{"compound": "BaMnF₄ (barium manganese tetrafluoride)", "space_group": "#36", "method": "MS2", "remark": "in its own antiferromagnetic order", "net magnetic moment μ [Bohr magnetons per atom]": 0.00}
{"compound": "NbSe3", "space_group": "P21/m", "method": "rVV10", "net magnetic moment μ [Bohr magnetons per atom]": 0.00}
{"compound": "Pt₂B", "space_group": "#194", "method": "hybrid DFT (HSE06)", "net magnetic moment μ [Bohr magnetons per atom]": 0.00}
{"compound": "CoTiO₃ (cobalt titanium trioxide)", "space_group": "#148", "method": "rVV10", "remark": "in its own antiferromagnetic order", "net magnetic moment μ [Bohr magnetons per atom]": 0.00}